Si4TaTi3V4 (space group I4mm, tetragonal) by r²SCAN (remark: doubtful) → formation energy referenced to the P4/nmm phases of TaVSi and TiVSi -16.79 meV per atom